Computed values

1. Ag4 Au4 Pt1 (space group I4/mmm): PBEsol electronic DOS in a window of about ±0.2 eV centered on the Fermi energy 0.276 states/eV per atom
2. In3 Yb1, thin (111)-oriented layer, approximately 8 Å thick: LDA electron work function 3.9 eV